Sn3Ge4C (space group P-43m) / DFT-PBEsol / E_form: 0.40 eV per atom
CdZnCl4 (space group C2/m), ultrathin sheet, 1 ML / PBE+D3(BJ) / E_form: -1.12 eV per atom
Cs2InBiBr6 (space group Fm-3m) / PBE+D3(BJ) (remark: doubtful: it includes the strain energy of another functional's geometry) / E_form: -1.40 eV per atom
ScGaAl2N4 (space group Pm) / DFT-r2SCAN / E_form: -1.38 eV per atom
Ni8Al4Bi3Sb (space group Cm) / DFT-r2SCAN (remark: doubtful: it includes the strain energy of another functional's geometry) / E_form: -0.15 eV per atom
Li4Al3GaO8 (space group C2) / MACE-MPA-0 (machine-learned potential) / E_form: -2.69 eV per atom
CdMg2ZnO4 (space group Amm2) / DFT-PBEsol / E_form: -1.93 eV per atom
LiAgO (space group I4/mmm) / DFT-r2SCAN / E_form: -1.12 eV per atom
Mg2ZnO3 (space group I4/mmm) / DFT-r2SCAN (remark: doubtful: it includes the strain energy of another functional's geometry) / E_form: -2.55 eV per atom
Pb2SSe (space group P4mm) / LAK (remark: doubtful: it includes the strain energy of another functional's geometry) / E_form: -0.70 eV per atom
InGaBi2 (space group P3m1) / DFT-PBE / E_form: 0.04 eV per atom
PbCdF4 (space group R-3m) / DFT-PBE / E_form: -2.27 eV per atom
SnSi2CGe2 (space group Imm2) / DFT-PBEsol / E_form: 0.37 eV per atom
SiGe (space group Iba2) / MACE-MPA-0 (machine-learned potential) / E_form: 0.16 eV per atom
MgZn5S2Se3Te (space group Pm) / DFT-PBEsol / E_form: -0.72 eV per atom
Ti8Al2C3N3 (space group P3m1) / DFT-PBEsol (remark: doubtful: it includes the strain energy of another functional's geometry) / E_form: -1.24 eV per atom
rutile IrO2 / DFT-PBE (remark: doubtful: it includes the strain energy of another functional's geometry) / E_form: -0.82 eV per atom [experimental value: formation enthalpy -240.16 kJ/mol (298 K)]
Ba2SrCaTi4O12 (space group I4/mmm) / DFT-PBEsol (remark: doubtful: it includes the strain energy of another functional's geometry) / E_form: -3.45 eV per atom
WVS3Te (space group Pmn21), ultrathin sheet, 1 ML / optB88-vdW (remark: doubtful: it includes the strain energy of another functional's geometry) / E_form: -0.70 eV per atom
TiMoSi2 (space group Pmn21) / DFT-PBEsol (remark: doubtful: it includes the strain energy of another functional's geometry) / E_form: -0.58 eV per atom
MgZnSiO4 (space group Imma) / AM05 / E_form: -2.44 eV per atom
Si2GeSn (space group P3m1) / PET-OMat-S (machine-learned potential) / E_form: 0.12 eV per atom
PtSeTe (space group P3m1), ultrathin sheet, 1 ML / MACE-MPA-0 (machine-learned potential) (remark: doubtful: it includes the strain energy of another functional's geometry) / E_form: -0.36 eV per atom
GaBAs2 (space group R3m) / DFT-PBEsol / E_form: 0.06 eV per atom
InGaAlN3 (space group P3m1) / PET-OMAD-S (machine-learned potential) / E_form: -0.62 eV per atom
CrCl3, ultrathin sheet / DFT-PBE (remark: doubtful: it includes the strain energy of another functional's geometry) / E_form: -1.18 eV per atom
CoAuSi2 (space group Pmn21) / vdW-DF-cx (remark: doubtful: it includes the strain energy of another functional's geometry) / E_form: -0.13 eV per atom
RuCo2IrSi8 (space group Cmmm) / MACE-MPA-0 (machine-learned potential) / E_form: -0.43 eV per atom
SnGe7Se5Te3 (space group Pm) / rev-vdW-DF2 / E_form: -0.19 eV per atom
GeSi5 (space group I-4m2) / PET-OMat-S (machine-learned potential) / E_form: 0.01 eV per atom
CdI2-type MgI2 (space group P-3m1), ultrathin sheet, 1 ML / r2SCAN+D3(BJ) (remark: doubtful: it includes the strain energy of another functional's geometry) / E_form: -1.41 eV per atom
Sc4PdPt3Sb4 (space group P-43m) / DFT-r2SCAN / E_form: -1.27 eV per atom